Mo(C6H6)(CO)3/Mo(110) was studied in detailed balance with unit sticking on r²SCAN+rVV10//rev-vdW-DF2 (remark: the same calculation in rev-vdW-DF2 missed its lab check on binding energies), where its log10(k_des/s⁻¹) at 200 °C equals -42.2, its log10(k_des/s⁻¹) at 300 °C equals -31.3 and its log10(k_des/s⁻¹) at 400 °C equals -23.6.
BH2N(C(CH3)(NCH3))(CH3)/Rh(111) was studied in detailed balance with unit sticking on r²SCAN+rVV10//rev-vdW-DF2 (remark: the same calculation in rev-vdW-DF2 missed its lab check on binding energies; the slab's lower magnetic state isn't used), where its log10(k_des/s⁻¹) at 200 °C equals -16.8, its log10(k_des/s⁻¹) at 300 °C equals -10.4 and its log10(k_des/s⁻¹) at 400 °C equals -6.0.
a SiBr3I surface species on tetragonal MoSi2(110) with Mo and Si in the outermost layer was studied in detailed balance with unit sticking on optB88-vdW//rev-vdW-DF2 (remark: the same calculation in rev-vdW-DF2 missed its lab check on binding energies), where its log10(k_des/s⁻¹) at 200 °C equals -11.9, its log10(k_des/s⁻¹) at 300 °C equals -6.9 and its log10(k_des/s⁻¹) at 400 °C equals -3.5.
Within detailed balance with unit sticking on RPBE//rev-vdW-DF2, H2 adsorbed on Ru(10-15) (remark: the same calculation in rev-vdW-DF2 missed its lab check on binding energies) is found to have a log10(k_des/s⁻¹) at 200 °C of 10.0, a log10(k_des/s⁻¹) at 300 °C of 10.7 and a log10(k_des/s⁻¹) at 400 °C of 11.1.
Within detailed balance with unit sticking on r²SCAN+rVV10//rev-vdW-DF2, HCN/Ir(211) (remark: the same calculation in rev-vdW-DF2 missed its lab check on binding energies) is found to have a log10(k_des/s⁻¹) at 200 °C of -7.3, a log10(k_des/s⁻¹) at 300 °C of -3.2 and a log10(k_des/s⁻¹) at 400 °C of -0.4.
C6H6 adsorbed on Si-terminated C49-TiSi2(021) (axes a < c < b) was studied in detailed balance with unit sticking on rev-vdW-DF2 (remark: this method missed its lab check on binding energies), where its log10(k_des/s⁻¹) at 200 °C equals 10.6, its log10(k_des/s⁻¹) at 300 °C equals 11.3 and its log10(k_des/s⁻¹) at 400 °C equals 11.8.
Within detailed balance with unit sticking on r²SCAN+rVV10//rev-vdW-DF2, CH3OH/Ni(111) (remark: the same calculation in rev-vdW-DF2 missed its lab check on binding energies) is found to have a log10(k_des/s⁻¹) at 200 °C of 8.6, a log10(k_des/s⁻¹) at 300 °C of 9.8 and a log10(k_des/s⁻¹) at 400 °C of 10.6.